Simulation summary

Task: estimate the rev-vdW-DF2 result for monoclinic Se3S2 (Cc).
Answer: conduction-band effective mass 0.70 mₑ

Task: estimate the r2SCAN result for monoclinic SrTi3O7 (P2_1/m) (-1% axial strain in the [100] direction).
Answer: conduction-band effective mass 1.76 mₑ